Simulation summary

Task: estimate the DFT-r2SCAN result for SrIrCo in Imma, orthorhombic.
Answer: cell volume per atom 18.6 Å3/atom

Q: What does SevenNet-l3i5 (machine-learned potential) give for Sc4Pd5In in P4/mmm?
A: The Voigt–Reuss–Hill shear modulus is 18.44 GPa, the Young's modulus (Voigt–Reuss–Hill average) is 52.44 GPa, the elastic stiffness constant C11 is 128.4 GPa, the elastic stiffness constant C12 is 105.5 GPa, the elastic stiffness constant C13 is 102.0 GPa and the elastic stiffness constant C33 is 129.0 GPa.

Task: estimate the DFT-PBEsol result for Fe3Co in Cmmm.
Answer: cell volume per atom 10.9 Å3/atom

Q: What does SevenNet-l3i5 (machine-learned potential) give for RuGe in C2/m?
A: The cell volume per atom is 15.8 Å3/atom.

Q: What does WC give for HfMn2Sb2 in I4/mmm, tetragonal?
A: The net magnetization is 1.25 μB per atom.

Q: What does r²SCAN+SOC give for Ni7PtSn8 in P-3m1, trigonal ([1-100] axis strained by -2.25%, remaining dimensions unchanged)?
A: The N(E) within ~0.4 eV of EF is 0.430 states/eV per atom.

Q: What does PET-MAD-S 1.6 (machine-learned potential) give for SrMgPd2Hg in I-4m2?
A: The ΔHf is -0.58 eV atom⁻¹.

Task: estimate the DFT-r2SCAN result for V4ZnAlC2 in P-6m2, hexagonal (+1% axial strain in the [1-100] direction).
Answer: cell volume per atom 11.9 Å3/atom